{"formula": "Zn2SnO4", "sg": "#91", "case": "substitutional Be on the Zn site (Be_Zn), 4a site, 6-fold coordinated by O, average neighbour distance 2.13 Å, with elemental reservoirs", "xc": "rev-vdW-DF2 with HSE06 band edges", "remark": "not checked against measurements", "energy of defect formation with the Fermi level at the gap centre [eV]": -1.79, "equilibrium charge state for a mid-gap Fermi level [e]": 0.00}
{"formula": "cristobalite-like GeSe2", "sg": "#122", "case": "substitutional Te on the Se site (Te_Se), μ_i = μ_i(pure element) for every species", "xc": "rev-vdW-DF2 with HSE06 band edges", "remark": "not checked against measurements", "energy of defect formation with the Fermi level at the gap centre [eV]": 0.47, "equilibrium charge state for a mid-gap Fermi level [e]": 0.00}